1. Cu2RhTeO6 [P-1]: r2SCAN valence-band effective DOS at 300 K 2.7e+20 per cm³, spacing between the uppermost valence band and the next one of like spin 0.03 eV, energy separation between the spin-up and spin-down valence-band maxima 0.27 eV
2. Sr2CaPt7Al2 [R-3m]: r2SCAN stiffness matrix element C11 214 GPa, stiffness matrix element C12 85.4 GPa, stiffness matrix element C13 86.9 GPa, stiffness matrix element C33 216 GPa, stiffness matrix element C44 48.2 GPa, stiffness matrix element C14 11.0 GPa
3. BaSn2VF8 [P-1]: HSE06 maximum absolute local magnetic moment on V (atomic-sphere integration) 2.28 μB
4. CaLaIrPd [F-43m]: r2SCAN interband contribution to ε2 at 0.5 eV 86, interband contribution to ε2 at 0.75 eV 77, interband contribution to ε2 at 1 eV 51, interband contribution to ε2 at 1.25 eV 35, interband contribution to ε2 at 1.5 eV 29, interband contribution to ε2 at 2 eV 17
5. La5Al [Cmmm]: r2SCAN PDOS(EF) of lanthanum 5d orbitals per eV per atom of La 1.07, PDOS(EF) of lanthanum 4f orbitals per eV per atom of La 0.13, PDOS(EF) of aluminum 3p orbitals per eV per atom of Al 0.42
6. Ca4Au3Ge [Pmm2]: r2SCAN wavelength of the reflectance dip 450 nm, R at the reflectance dip 38 %
7. Fe5Ga [C2/m]: r2SCAN logarithmic volume derivative of the magnetic moment 0.70, B 162 GPa
8. NiIr3 [P4/mmm]: r2SCAN total magnetic moment per atom 0.1 Bohr magnetons per atom
9. Sr3In [P4/mmm]: r2SCAN intensity reflection coefficient at 450 nm 40 %, intensity reflection coefficient at 550 nm 62 %, intensity reflection coefficient at 633 nm 67 %, intensity reflection coefficient at 650 nm 69 %
10. VNiPt [Pmmn]: r2SCAN per-atom electron population of the occupied V(3d) states 3.9, occupied V 3d band centre relative to EF -2.25 eV, per-atom electron population of the occupied Ni(3d) states 8.8, occupied Ni 3d band centre relative to EF -2.12 eV, per-atom electron population of the occupied Pt(5d) states 8.9, occupied Pt 5d band centre relative to EF -4.13 eV
11. RaSr2F6 [I4/mmm]: r2SCAN shifted to the HSE06 gap absorption threshold for vertical transitions at α = 1 μm⁻¹ 8.27 eV, calculated offset of the absorption onset above the band gap 0.29 eV, absorption threshold for vertical transitions at α = 10 μm⁻¹ 9.82 eV, α at 589 nm (direct transitions only) 0.00 per μm, η_max of an ideal 0.5 μm thick solar cell (direct transitions only) 0.0 %
12. Ba6PN2F3 [C2/m]: r2SCAN+rVV10 hydrostatic pressure coefficient of the energy gap -37.9 meV/GPa, calculated band gap volume deformation potential 1.60 eV, calculated rate of change of the minimum vertical gap with the natural logarithm of volume 1.29 eV, B 42.4 GPa
13. CaFeSiO5 [C2/c]: r2SCAN+U average electron effective mass 1.70 m0
14. Sr4AgAuN2 [Amm2]: r2SCAN stiffness matrix element C44 21.4 GPa, stiffness matrix element C55 24.5 GPa, stiffness matrix element C66 22.8 GPa
15. YMnRuC2 [I-4m2]: r2SCAN main component Vzz of the EFG tensor at Y -5.84 ×10²¹ V/m², ηQ(Y) 0.00, main component Vzz of the EFG tensor at Mn 5.27 ×10²¹ V/m², ηQ(Mn) 0.00, absolute value of the nuclear quadrupole coupling constant of manganese 42.1 MHz, max. NQR freq. (Mn) 12.6 MHz
16. Y8PSe3S4 [R-3m]: r2SCAN unscreened plasma frequency 3.79 eV, Fermi velocity vF (rms) 5.54 ×10⁵ m/s, bulk resistivity × electron mean free path 21.0 ×10⁻¹⁶ Ω m², minimum plasma energy ħω_p 3.58 eV, ħω_p (max) 3.89 eV, ρ × λ (best axis) 19.9 ×10⁻¹⁶ Ω m²